Computed values

low-density amorphous structure of InGaZnO4 at 5.24 grams per cubic centimetre, O atom (bonded to 1 In, 1 Ga and 2 Zn; 3.59 Å from the defect) at interstitial H (charge +1; as a hydroxyl; nearest metals Ga at 2.4 Å, Zn at 2.7 Å, Zn at 2.9 Å, Zn at 2.9 Å and Ga at 3.1 Å) / HSE06 on r2SCAN geometries (remark: such values missed their lab check; a learned potential made the glass; the sign means little, as η is near 1) / quadrupole coupling C_Q of ¹⁷O: 3.78 MHz